First-principles data

1. Na3Tl3PbCl8 (sodium thallium lead chloride) [#166]: HSE06 hybrid DFT calculated bandgap 3.81 eV
2. Cr2N (chromium nitride) [#162]: HSE06 hybrid DFT calculated bandgap 0.00 eV; vs measured: band gap 0 eV (metallic, no gap)
3. Mg6RhAg [I4/mmm]: r2SCAN meta-GGA calculated bandgap 0.00 eV
4. intermetallic K2CdSn [#63]: HSE06 hybrid DFT calculated bandgap 0.29 eV
5. K2MoO2(P2O7) [C2/c]: r2SCAN meta-GGA calculated bandgap 3.33 eV
6. Sc2MnC2 (scandium manganese carbide) [#12]: r2SCAN meta-GGA calculated bandgap 0.00 eV
7. ZnAlF5 (zinc aluminum fluoride) [#15]: HSE06 hybrid DFT calculated bandgap 8.02 eV
8. La3Pt4Ge6 (lanthanum platinum germanide) [#11]: r2SCAN meta-GGA calculated bandgap 0.00 eV
9. HgH2F3 [#11]: HSE06 hybrid DFT calculated bandgap 0.00 eV
10. SrLa3NiCoO8 [#6]: HSE06 hybrid DFT calculated bandgap 2.06 eV
11. Sr4SnSi3 [Pmm2]: HSE06 hybrid DFT calculated bandgap 0.00 eV
12. BaYGa [P4/nmm]: r2SCAN meta-GGA calculated bandgap 0.00 eV
13. K3Sc2RhO6 (potassium scandium rhodium oxide) [#12]: r2SCAN meta-GGA calculated bandgap 2.37 eV
14. KCaReH9 (potassium calcium rhenium hydride) [#62]: HSE06 hybrid DFT calculated bandgap 0.00 eV
15. MnMoO3(SeO3)·H2O [#2]: HSE06 hybrid DFT calculated bandgap 2.65 eV
16. GdMgCuAs2 (gadolinium magnesium copper arsenide) [#156]: HSE06 hybrid DFT calculated bandgap 0.80 eV
17. intermetallic Mg4MnPd5 [#123]: r2SCAN meta-GGA calculated bandgap 0.00 eV
18. BaNi2SbAs [#107]: HSE06 hybrid DFT calculated bandgap 0.00 eV
19. Cs2BaHgF6 (cesium barium mercury fluoride) [#225]: r2SCAN meta-GGA calculated bandgap 3.89 eV
20. At2Cl [C2]: HSE06 hybrid DFT calculated bandgap 2.03 eV
21. TlPuBr5 (thallium plutonium bromide) [#15]: HSE06 hybrid DFT calculated bandgap 1.65 eV
22. Ba3SrSb2O9 [#164]: HSE06 hybrid DFT calculated bandgap 2.74 eV
23. SrSb2F12 [#5]: HSE06 hybrid DFT calculated bandgap 7.31 eV
24. GaP2O6F [#15]: HSE06 hybrid DFT calculated bandgap 6.90 eV